Simulation summary

r2SCAN+rVV10 gives (cyclopentadienyl)tris(dimethylamido)hafnium adsorbed on a full inhibitor layer of trimethoxy(phenyl)silane (bound by SiPh(OMe)3 + H* → SiC8H11O2* + CH4O; 2.5 per nm²), less one molecule per cell, on amorphous HfO2 with 6.7 OH per nm² (1.19 nm² cell) (remark: not checked against measurements; one patch of a glass that a learned potential made; the reference layer relaxed to a lower form) a molecular adsorption energy (negative if bound) of -1.10 eV.
transition-state theory on r2SCAN+rVV10 gives imidazole adsorbed on bare ruthenium(0001) (surface cell area 1.01 nm², p = 10 Pa) a log10 of the equilibrium fractional coverage by the intact molecule, ignoring reactions (250 °C) of 0.0.
transition-state theory on rev-vdW-DF2//r2SCAN+rVV10 gives the reaction [C4H9S]* + TiBr4 → Br* + [C4H9S]TiBr3 at a full inhibitor layer of butanethiol (bound by BuSH → C4H9S* + ½ H2; 6.1 per nm²) on bare copper(111) (surface cell area 1.48 nm², p = 10 Pa) (remark: not checked against measurements; an inhibitor lifts off the surface, over an unknown barrier; from a constrained structure, not a true saddle; includes a rearrangement of the surface; the final products' energy is unknown; the top may be a constrained point on the way into the layer; with estimated vibrations) a log10 of the net rate per site in s⁻¹, ignoring competing reactions (250 °C) of -28.2, a log10 of the net rate per site in s⁻¹, ignoring competing reactions (400 °C) of -22.0 and a log10 of the net rate per site in s⁻¹, ignoring competing reactions (550 °C) of -18.0.
transition-state theory on r2SCAN+rVV10 predicts that the reaction [C4H9S]* + MoO2(acac)2 → acac* + [C4H9S]MoO2(acac) (MoO2(acac)2 = bis(acetylacetonato)dioxomolybdenum) at a full inhibitor layer of butanethiol (bound by BuSH → C4H9S* + ½ H2; 5.6 per nm²), less one molecule per cell, on clean TiN(100) (surface cell area 1.78 nm², p = 10 Pa) (remark: not checked against measurements; a higher saddle may lie on the way; a structure isn't fully relaxed; from a constrained structure, not a true saddle; its electronic state is in doubt; the reference layer relaxed to a lower form; with estimated vibrations) has a Arrhenius activation energy of the reaction from the adsorbed state (250 °C) of 2.60 eV, a log10 of the prefactor of the reaction from the adsorbed state in s⁻¹ (250 °C) of 10.4 and a log10 of the rate constant of the reaction from the adsorbed state in s⁻¹ (250 °C) of -14.7.
optB88-vdW//r2SCAN+rVV10 predicts that the reaction [C6H5FN]* + MoCl5 → Cl* + [C6H5FN]MoCl4* at a full inhibitor layer of FC6H4NH2 (bound by FC6H4NH2 → C6H5NF* + ½ H2; 2.7 per nm²) on bare tungsten(110) (slab cell with a surface area of 1.48 nm²) (remark: not checked against measurements) has a reaction energy (from the separated reactants to the adsorbed products) of -1.78 eV.
ωB97M-V//r2SCAN+rVV10 gives the reaction O-H* + RuCpEt(CO)2 → O-RuEt(CO)2* + CpH (RuCpEt(CO)2 = dicarbonyl(cyclopentadienyl)(ethyl)ruthenium) at a full inhibitor layer of bis(dimethylamino)dimethylsilane (bound by SiMe2(NMe2)2 + H* → SiC4H12N* + C2H7N; 2.1 per nm²) on a-SiO2 (4.1 OH/nm²) (slab cell with a surface area of 1.45 nm²) (remark: not checked against measurements; an unconfirmed saddle; one patch of a glass that a learned potential made; the slab has a lower form) a transition-state energy (relative to the separated reactants) of 1.67 eV, an activation barrier (from the adsorbed state) of 2.50 eV and a shift of the transition-state energy by the inhibitor (inhibited less uninhibited surface, each at its best site) of 1.09 eV.